At the r2SCAN+U level, Cr(SO4)F (C2/c) shows an electron effective mass along [101] of 1.0 m_0, an electron effective mass along [10−1] of 1.7 m_0 and an effective mass of electrons along the crystallographic b axis of 5.8 m_0.